Calculations on Y2Ga4ScAlN8 (Amm2) with r²SCAN50 yield a calculated VBM–CBM gap of 5.4 eV.